Computed values

Formula; Symmetry; Method; Maximum polar LO phonon wavenumber [cm⁻¹]
Mg-Hf-Ir-Al compound MgHfIrAl; F-43m; r2SCAN; 343